r2SCAN+rVV10 gives a C atom (in C4H10O2Si; bonded to 3 H and C; one of 2 alike) of the adsorbed product of the step O-H* + O-Si(OEt)3* → (O)2Si(OEt)2* + EtOH (earlier: Si(OEt)4 binds at O-H and loses OEt as EtOH) on OH-terminated amorphous SiO2 (4.1 OH nm⁻²) (coverage 0.69 × 10¹⁴ cm⁻²) (remark: one small patch, and a learned potential made the glass; the surface is metastable, as it has a lower form; the product may have lower forms) a bond length C-H of 1.09 Å, a bond length C-C of 1.51 Å and a height above the adsorbate-free surface's top heavy atom of 2.1 Å.